First-principles data

B1WC gives ordered ZnSe0.5S0.5 (P-4m2) (remark: doubtful: it includes the strain energy of another functional's geometry) an energy of mixing from ZnS and ZnSe in the F-43m structure of 9.634 meV/atom. vdW-DF3-opt2 gives ordered ZnSe0.75S0.25 (P-43m) an energy of mixing from ZnS and ZnSe in the F-43m structure of 7.091 meV/atom.